WOF3 (space group Cmcm); rVV10; energy of formation: -2.6 eV per atom
Cs2LiBiCl6 (space group Fm-3m, no. 225); HSE06; theoretical band gap: 4.5 eV
LaYTl2S4 (space group P2/m); r²SCAN; hole mass (harmonic mean over directions): 0.396 m_e
Pt4AgTiCu4 (space group Pmmm, no. 47), P = 20 GPa; LDA; density of states within about 0.2 eV of the Fermi level: 0.479 states/eV per atom
Ti3Si4C7 (space group R3m), +1% biaxial strain in the (10-10) plane; GGA-PBEsol (remark: doubtful); mean electronic relative permittivity: 12.86; long-wavelength refractive index (mean over directions): 3.586
ordered Sn0.5Ge0.5S (space group Pm, no. 6); rev-vdW-DF2 (remark: without LO-TO splitting); top optical phonon: 266 cm⁻¹
Sr2TiPbO6 (space group C2/m); GGA-PBEsol; bulk modulus: 149 GPa
NaInGa2S4 (space group I4/m); MS1 (remark: doubtful: the cell and its end members may not have kept one structure); energy of mixing from InGaS2 and NaGaS2 in the I4/mcm structure: 74.09 meV/atom
Ta3Mn (space group P4/mmm, no. 123); HSE06; density of states within about 0.2 eV of the Fermi level: 0.466 states/eV per atom; mean Fermi velocity: 6.714 10⁵ m/s
LiCaZn4Ga2Al2 (space group C222, no. 21); MACE-MPA-0 (machine-learned potential); shear modulus (Hill average): 23.50 GPa; Young's modulus (Hill average): 61.54 GPa; highest zone-centre vibration of the computed cell: 238.6 cm⁻¹; Poisson's ratio (Hill average): 0.309; longitudinal speed of sound in a polycrystal: 4.377 km/s; transverse speed of sound in a polycrystal: 2.299 km/s
CsLuO2 (space group P63/mmc); TASK; mean electron mass: 0.45 electron masses
Mn3N (space group P-6m2, no. 187); r²SCAN; lowest optical phonon at the zone centre (negative if imaginary): 187.1 cm⁻¹
Cs2K3NaH4F2 (space group C2, no. 5); r²SCAN; theoretical band gap: 3.6 eV
MgCdZn4Te6 (space group P3m1, no. 156); DD-r2SCANH; theoretical smallest direct gap: 2.268 eV
Mo3SSe3Te2 (space group P3m1, no. 156); r²SCAN (remark: doubtful: it includes the strain energy of another functional's geometry); energy of formation: -0.4 eV per atom
AgLiSn2Br6 (space group R3, no. 146); r²SCAN; lowest optical phonon at the zone centre (negative if imaginary): 34.68 cm⁻¹; mean electronic relative permittivity: 4.245; long-wavelength refractive index (mean over directions): 2.060; birefringence (extraordinary less ordinary index): -0.033